According to SevenNet-0 (machine-learned potential), hcp Al [No. 194] (5 GPa) has an enthalpy relative to the bcc phase of -51.75 meV per atom.